Simulation summary

Q: What does HISS + one-dimensional multiphonon theory with HSE06 coupling give for substitutional Re on the Ga site in wurtzite gallium mononitride (net magnetization 1 μB (q = +3), 2 μB (q = +2)) (remark: other routes probably dominate; the repulsion is overstated; such values missed their lab check badly, and real capture can be far faster)?
A: The direct non-radiative multiphonon capture cross-section for holes at 300 K, defect initially in charge state +2 is 2.2e-22 cm².

Q: What does r2SCAN + one-dimensional multiphonon theory with HSE06 coupling give for a carbon–silicon divacancy in 4H-carborundum (space group P6$_3$mc, no. 186) (at the hexagonal Si site and the quasi-cubic C site, total magnetic moment 2 μB (charge 0) and 1 μB (charge -1), metastable state of charge -1) (remark: the spin is unsure; other routes probably dominate; such values missed their lab check badly, and real capture can be far faster)?
A: The direct non-radiative multiphonon capture cross-section for holes at 300 K, defect initially in charge state -1 is 1.1e-21 cm².

Q: What does r2SCAN + one-dimensional multiphonon theory with HSE06 coupling give for substitutional Se on the N site in beta-trisilicon tetranitride (on N bonded to 3 Si at 1.74 Å on average, magnetization 0 μB per cell at charge -1 and 1 μB per cell at charge -2, not the lowest-energy form at charge -1) (remark: it has rearranged away from the named sites; one charge is never the lowest (negative U); from an extrapolated curve; such values missed their lab check badly, and real capture can be far faster)?
A: The electron capture cross section by direct multiphonon emission at 300 K for the defect in charge state -1 is 2.2e-17 cm².

Q: What does HISS + one-dimensional multiphonon theory with HSE06 coupling give for substitutional Ni on the Ga site in monoclinic gallium sesquioxide (Ga site with O coordination number 6 and average bond distance 2.00 Å, supercell moment 1 μB for charge 0, 2 μB for charge -1) (remark: a lower electronic state was found; depends on where the coupling is taken; such values missed their lab check badly, and real capture can be far faster)?
A: The electron capture cross section by direct multiphonon emission at 300 K for the defect in charge state 0 is 1.2e-22 cm².

Q: What does HSE06 + one-dimensional multiphonon theory give for an Au interstitial defect in α-quartz silicon(IV) oxide (total spin moment of 1 μB in the 0 charge state and 0 μB in the -1 charge state, with a metastable structure in the 0 charge state) (remark: one charge is never the lowest (negative U); from an extrapolated curve; other routes probably dominate; depends on where the coupling is taken; such values missed their lab check badly, and real capture can be far faster)?
A: The direct non-radiative multiphonon capture cross-section for holes at 300 K, defect initially in charge state -1 is 7.9e-22 cm², the direct non-radiative multiphonon capture cross-section for holes at 150 K, defect initially in charge state -1 is 3.5e-22 cm², the direct non-radiative multiphonon capture cross-section for holes at 450 K, defect initially in charge state -1 is 2.9e-21 cm², the hole capture coefficient C$_p$ at 300 K by direct multiphonon capture, initial charge state -1 is 4.5e-15 cm³/s and the activation energy of the hole capture cross section near 300 K for charge state -1 is 0.06 eV.

Task: estimate the HISS + one-dimensional multiphonon theory with HSE06 coupling result for substitutional Ag on the Hf site in monoclinic hafnium(IV) oxide (total spin moment of 1 μB in the +2 charge state and 0 μB in the +1 charge state, with a metastable structure in the +1 charge state) (remark: the host also self-traps holes; such values missed their lab check badly, and real capture can be far faster).
Answer: direct non-radiative multiphonon capture cross-section for holes at 300 K, defect initially in charge state +1 6.7e-19 cm²

Task: estimate the DD-r2SCAN + one-dimensional multiphonon theory with HSE06 coupling result for substitutional Cr on the Zr site in m-zirconium(IV) oxide (net magnetization 0 μB (q = +2), 1 μB (q = +1)) (remark: the same atoms are lower as another defect; the spin is unsure; a lower electronic state was found; the host also self-traps holes; such values missed their lab check badly, and real capture can be far faster).
Answer: direct non-radiative multiphonon capture cross-section for holes at 300 K, defect initially in charge state +1 2.5e-19 cm²

Q: What does HISS + one-dimensional multiphonon theory with HSE06 coupling give for an In vacancy in cubic indium monophosphide (space group F$\bar{4}$3m, no. 216) (net magnetization 2 μB (q = -1), 1 μB (q = -2)) (remark: the same atoms are lower as another defect; the spin is unsure; the carrier changes its orbital on the way; from an extrapolated curve; such values missed their lab check badly, and real capture can be far faster)?
A: The electron capture cross section by direct multiphonon emission at 300 K for the defect in charge state -1 is 8.7e-18 cm².

Q: What does r2SCAN + one-dimensional multiphonon theory with HSE06 coupling give for a H interstitial defect in cubic diamond (carbon) (net magnetization 1 μB (q = 0), 0 μB (q = -1)) (remark: other routes probably dominate; such values missed their lab check badly, and real capture can be far faster)?
A: The electron capture cross section by direct multiphonon emission at 300 K for the defect in charge state 0 is 5.4e-20 cm².

Task: estimate the DD-r2SCAN + one-dimensional multiphonon theory with HSE06 coupling result for Au on Si's site in diamond cubic Si (space group Fd-3m) (net spin 2 μB at charge +1 and 1 μB at charge 0) (remark: the spin is unsure; the carrier changes its orbital on the way; from an extrapolated curve; such values missed their lab check badly, and real capture can be far faster).
Answer: direct non-radiative multiphonon capture cross-section for holes at 300 K, defect initially in charge state 0 5.8e-15 cm²

Task: estimate the DD-r2SCAN + one-dimensional multiphonon theory with HSE06 coupling result for a defect pair of a Ga vacancy and a H interstitial defect in InGaZnO$_4$ (indium gallium zinc oxide) (space group P2/m, no. 10) (cation-ordered structure, total magnetic moment 0 μB for q = 0 and 1 μB for q = -1, metastable configuration at q = 0) (remark: one charge is never the lowest (negative U); a lower electronic state was found; the carrier changes its orbital on the way; other routes probably dominate; such values missed their lab check badly, and real capture can be far faster).
Answer: direct non-radiative multiphonon capture cross-section for holes at 300 K, defect initially in charge state -1 2.1e-18 cm²

Q: What does HISS + one-dimensional multiphonon theory with HSE06 coupling give for the Bi–vacancy pair in alpha-germanium (net magnetization 2 μB (q = -1), 1 μB (q = -2)) (remark: the spin is unsure; from an extrapolated curve; other routes probably dominate; such values missed their lab check badly, and real capture can be far faster)?
A: The direct non-radiative multiphonon capture cross-section for holes at 300 K, defect initially in charge state -2 is 7.2e-22 cm².